* rutile TiO2, clean (110) surface, ordered monolayer of the phosphonic acid C12H11O3P (R-PO(OH)2 → RPO3H* + H*, R = biphenyl-4-yl, H* on a surface anion): optB88-vdW on rev-vdW-DF2 geometries (remark: not checked against measurements; sensitive to the slab's thickness; a small difference, which magnifies errors; at one density or more, not every molecule is bonded to the surface; at one density or more, protons moved, so the layer isn't quite the equation's product) differential reaction energy per molecule from 3.49 to 5.23 molecules/nm² (negative = favorable) -1.5 eV
* bare NiAl(110), ordered monolayer of the thiol C8H18S (R-SH → RS* + ½ H2, R = octyl): rev-vdW-DF2 (remark: not checked against measurements; a small difference, which magnifies errors) differential reaction energy per molecule from 3.46 to 4.33 molecules/nm² (negative = favorable) -1.6 eV